DFT results

| compound | space group | case | theory | remark | average outward breathing displacement of the defect's nearest neighbours [Å] | maximum displacement of a host atom from its unrelaxed position [Å] |
|---|---|---|---|---|---|---|
| NbW4MoC6 | #187 | Mo(W)^{×} defect (site 2 of 2), 48-atom cell | r2SCAN | - | 0.004 | 0.006 |
| Pb4S3Se | Pmm2 | neutral S vacancy (site 1 of 2), 32-atom cell | rVV10 | - | -0.073 | 0.350 |
| V2MnCo9 | P4/mmm | neutral Mn-on-Co antisite (site 1 of 4), 48-atom cell | r2SCAN | doubtful | 0.046 | 0.098 |
| ZrTi4VN6 | #1 | neutral vanadium-on-Ti antisite (site 2 of 4), 36-atom cell | r2SCAN | - | 0.006 | 0.202 |
| La8Sn5Te | #82 | Sn(La)^{×} defect (site 1 of 2), 28-atom cell | r2SCAN | - | -0.024 | 0.465 |
| Pd14ZnAs | #38 | Zn(Pd)^{×} defect (site 1 of 7), 32-atom cell | r2SCAN | - | -0.029 | 0.080 |
| half-Heusler HfRhAs | - | Vac(Hf)^{×} defect, 24-atom cell | r2SCAN | - | -0.032 | 0.032 |
| MgPb2S2Se | #139 | Vac(Pb)^{×} defect, 30-atom cell | r2SCAN | - | 0.072 | 0.140 |
| Sr3LaTaAl3O12 | Amm2 | neutral O vacancy (site 6 of 7), 40-atom cell | r2SCAN | - | 0.261 | 0.267 |
| SrAl2S4 | #66 | Vac(S)^{×} defect (site 2 of 2), 28-atom cell | r2SCAN | - | -0.120 | 0.168 |
| Zr4As3 | #220 | Vac(Zr)^{×} defect, 28-atom cell | r2SCAN | - | -0.028 | 0.130 |
| SrZn3Ga2 | P6/mmm | neutral Zn-on-Ga antisite, 36-atom cell | r2SCAN | - | -0.020 | 0.054 |
| Bi4Sb2SeTe8 | #156 | Se(Te)^{×} defect (site 6 of 8), 45-atom cell | r²SCAN+D3(BJ) | - | -0.071 | 0.072 |
| AgCu4Zn8 | #12 | Ag(Cu)^{×} defect, 26-atom cell | r2SCAN | - | 0.071 | 0.085 |
| Au14CuGe | #38 | Vac(Au)^{×} defect (site 4 of 7), 32-atom cell | r2SCAN | - | -0.078 | 0.224 |
| Ca3SiO5 | #186 | Vac(Ca)^{×} defect, 36-atom cell | HSE06 | - | 0.199 | 0.505 |
| Sc6NiGa2 | P-62m | neutral Ni-on-Sc antisite (13-fold site), 27-atom cell | r2SCAN | - | -0.073 | 0.158 |
| TiSnSSe3 | P3m1 | neutral Sn vacancy (next to 3 S and 3 Se), 36-atom cell | r²SCAN+D3(BJ) | - | -0.212 | 2.634 |
| MgRh2Ga4 | #136 | Mg(Rh)^{×} defect, 28-atom cell | r2SCAN | - | 0.105 | 0.344 |
| MgTaRh2 | I4/mmm | neutral Rh vacancy, 32-atom cell | r2SCAN | - | -0.031 | 0.107 |
| Fe4PdNi7 | P-1 | neutral Ni vacancy (site 1 of 4), 24-atom cell | r2SCAN | - | -0.021 | 0.125 |
| Ru2CoNi3Al6 | #99 | Vac(Ni)^{×} defect (next to 8 Al, 1 Co and 5 Ni), 48-atom cell | r2SCAN | - | -0.021 | 0.073 |
| TiSn3S4Te4 | Cm | neutral S-on-Sn antisite (next to 3 S and 3 Te), 24-atom cell | r2SCAN | doubtful: the cell, or its vacuum, may be too small for this result | 0.159 | 0.568 |
| TiNb2Ru4Al | #166 | Nb(Ti)^{×} defect, 32-atom cell | r2SCAN | - | 0.033 | 0.034 |